Computed values

| Formula | Symmetry | Case | Theory | Remark | Result | expt. |
|---|---|---|---|---|---|---|
| low-density non-crystalline InGaZnO$_{4}$ (mass density 5.53 g/cm³) | - | In atom (bonded to 4 O and 1 H; to 5 O without the defect; 1.91 Å from the defect) at an O vacancy holding two H (charge +2; as one H on metal and a hydroxyl; the missing O was bonded to 1 In, 1 Ga and 1 Zn; nearest metals Zn at 1.9 Å, In at 2.1 Å, Ga at 2.7 Å, Zn at 3.4 Å and Zn at 3.4 Å) | LAK on r²SCAN geometries | such values missed their lab check, which had only other elements; a learned potential made the glass | ¹¹⁵In quadrupolar coupling constant C_Q 257 MHz | - |
| amorphous SiO2 with 4.1 OH per nm² | - | etch step (*O)3SiF + Cl2(g) → (*O)2SiClF + *OCl (Cl2 breaking the Si-O back bond), at the Si that starts bonded to F at 1.58, O at 1.60, O at 1.61 and O at 1.63 Å, whose 1.63 Å bond breaks, 1.45 nm² cell | r²SCAN+rVV10 | one patch of a glass that a learned potential made; one site of one small amorphous model; the reference surface relaxed to a lower form; the surface is metastable, as it has a lower form; charges from the smooth valence density | q$_{Bader}$ summed over the atoms from the gas (adsorbed product state) -0.50 e | - |
| amorphous 1:3:6 indium-gallium-zinc oxide | - | Zn atom (bonded to 5 O; 3.73 Å from the defect) at an O vacancy holding two H (charge 0; as two H on metals; the missing O was bonded to 1 In, 1 Ga and 2 Zn; nearest metals Ga at 1.8 Å, Zn at 1.8 Å, Zn at 2.5 Å, In at 2.9 Å and Zn at 3.5 Å) | LAK on r²SCAN geometries | such values missed their lab check; a learned potential made the glass; includes a lasting rearrangement of the glass | nuclear quadrupole coupling constant C_Q of ⁶⁷Zn -11.4 MHz | - |
| amorphous Al$_{2}$O$_{3}$ with 7.2 OH per 100 Å² of surface | - | reaction O-H* + Mo(NtBu)2(NMe2)2 → O-Mo(NtBu)2(NMe2)* + HNMe2 (Mo(NtBu)2(NMe2)2 = bis(tert-butylimido)bis(dimethylamido)molybdenum) at a full inhibitor layer of aniline (bound by aniline + OH* → C6H6N* + H2O; 4.5 per nm²), less one molecule per cell,, slab cell with a surface area of 1.11 nm² | optB88-vdW//r²SCAN+rVV10 | not checked against measurements; crowded by its periodic images; from a constrained structure, not a true saddle; one patch of a glass that a learned potential made; the slab has a lower form | ΔE‡ (from the adsorbed state) 6.18 eV | - |
| the reaction CHC* → C2* + H* on Co(0001) | - | - | harmonic transition-state theory on RPBE//rev-vdW-DF2 | - | log10(k$_{1}$/s⁻¹), forward step, T = 200 °C 0.8; log10(k$_{1}$/s⁻¹), forward step, T = 300 °C 3.1; log10(k$_{1}$/s⁻¹), forward step, T = 400 °C 4.7; log10 of the reverse rate coefficient in s⁻¹ per surface site at 300 °C, for unit coverages of the reacting species 7.0 | - |
| β-Ga2O3 | C2/m | interstitial Zn | r²SCAN with HSE06 band edges + a hydrogenic model with r²SCAN's band mass | a lower state may be missing; the host's gap may be too narrow | (2+/+) defect level above the top of the valence band 4.08 eV; (2+/+) defect level below the bottom of the conduction band 0.12 eV; (+/0) defect level above the top of the valence band 4.17 eV; (+/0) defect level below the bottom of the conduction band 0.03 eV | - |
| formation of cyclo[CHCHCHCHCHCHCHCH]* and O* from cyclo[CH(O)CHCHCHCHCHCHCH]* on the Cu(111) facet | - | - | optB88-vdW//rev-vdW-DF2 | the same calculation in rev-vdW-DF2 missed its lab check | E$_{TS}$ − E$_{IS}$, with the adsorbed reactant as initial state 0.20 eV | - |
| gaseous BMe2(OtBu) | - | name: (tert-butoxy)dimethylborane | r²SCAN-D4//ωB97X-D3(BJ) | not checked against measurements | ionization energy without geometry relaxation 9.31 eV; adiabatic ionization potential 8.74 eV | - |
| LuNi$_{4}$B | P6/mmm, hexagonal | - | TASK | not checked against measurements | areal ballistic conductance for transport normal to the (0001) plane 0.668 ×10¹⁵ S/m²; areal ballistic conductance for transport normal to the (10$\bar{1}$0) plane 0.363 ×10¹⁵ S/m²; areal ballistic conductance for transport normal to the (11$\bar{2}$0) plane 0.366 ×10¹⁵ S/m²; areal ballistic conductance for transport normal to the (10$\bar{1}$1) plane 0.512 ×10¹⁵ S/m²; average Sharvin conductance per unit area over all plane orientations 0.507 ×10¹⁵ S/m² | - |
| In-doped wurtzite Al$_{0.67}$Sc$_{0.33}$N with In on 4.17% of cation sites | - | fully relaxed, single Al$_{30}$Sc$_{16}$In$_{2}$N$_{48}$ SQS | HSE | the same calculation in r2SCAN+rVV10 missed its lab check | ε∞ (E ⊥ c) 4.81; ε$_{∞}$,∥ 5.04 | - |
| CrO⁺ + OH dissociation channel of isolated CrO(OH)⁺ | - | - | ωB97M-V//ωB97X-D3(BJ) | not checked against measurements; unsure, as CCSD(T) disagrees | fragmentation energy at 0 K 3.79 eV | - |
| Mo(110) with 3.6×10¹⁴ F/cm² on its terrace | - | etch step *MoO2 + *F → MoO2F(g) (the Mo is an adatom, and takes F from the terrace), A = 1.12 nm² per surface cell | transition-state theory on r²SCAN+rVV10 | not checked against measurements; a higher saddle may lie on the way; the products lie above the transition state | log10 of the first-order rate constant k (s⁻¹) for crossing the barrier at 25 °C -5.6; log10 of the first-order rate constant k (s⁻¹) for crossing the barrier at 250 °C 2.3; log10 of the first-order rate constant k (s⁻¹) for crossing the barrier at 600 °C 6.6 | - |
| Hf$_{2}$Si | I4/mcm, tetragonal | - | r²SCAN | - | length of lattice vector a 6.5574 angstrom; unit-cell parameter c 5.1709 angstrom | a = 6.48, c = 5.21 Å (tetragonal) |
| 180° DW on (10$\bar{1}$0) in wurtzite-type Al$_{0.667}$Mg$_{0.222}$Ta$_{0.111}$N | - | zigzag-type IDB*, one random solid-solution snapshot, N = 216 sites | r²SCAN on r²SCAN+rVV10 geometries | not checked against measurements; the walls aren't all flat | DW energy 198 mJ/m²; average activation energy per unit wall area for moving a flat domain wall by one step 318 mJ/m² | - |
| FCC Cu (111)/BCC Ta (110) (7 atomic layers)/FCC Cu (111) stack | - | bottom layer first, near-coincidence cell with 14, 10 and 14 surface unit cells, strain no more than 2.1%, twist angles between neighbouring crystals' close-packed directions θ$_{1}$ = 9°, θ$_{2}$ = 9°, parallel lead orientations (no twin) | GGA-PBEsol | the same calculation in r2SCAN missed its lab check; an idealized interface | adhesion energy of the Ta/upper Cu interface 3.61 J/m^2 | - |
| an isolated pair of neutral Ne and Y atoms | - | lowest electronic state found, the interaction energy over the bare nuclei's repulsion | scalar-relativistic r²SCAN | not checked against measurements | Coulomb screening function at an internuclear distance of 3 Å 3.89e-05; Coulomb screening function at an internuclear distance of 3.25 Å 2.19e-05 | - |